1. Sc2GeTe4 (R-3m): DFT-r2SCAN formation enthalpy -0.97 eV atom⁻¹